Computed values

Within DFT (r2SCAN), La3Zn8In3 [Immm, #71] is found to have an ε_1 at 633 nm of -8.7 and an optical dielectric constant (imaginary part, 633 nm) of 22.
Within r²SCAN + spin-orbit coupling, 27R-SiC is found to have a SOC-induced valence-band spin splitting of 0.00 meV and a CB spin splitting of 0.00 meV.
Within DFT (r2SCAN), SrYPd2Ga2 [P-3m1, #164] is found to have an ε″ (interband, 0.5 eV) of 50, an ε″ (interband, 0.75 eV) of 34, an ε″ (interband, 1 eV) of 21, an ε″ (interband, 1.25 eV) of 17, an ε″ (interband, 1.5 eV) of 14 and an ε″ (interband, 2 eV) of 7.5.
LaAu3Si2 [C2/m, #12] was studied in DFT (r2SCAN), where its closest Si–Si contact distance equals 2.35 Å, its Au–Si nearest-neighbor distance equals 2.46 Å and its La–Au nearest-neighbor distance equals 3.22 Å.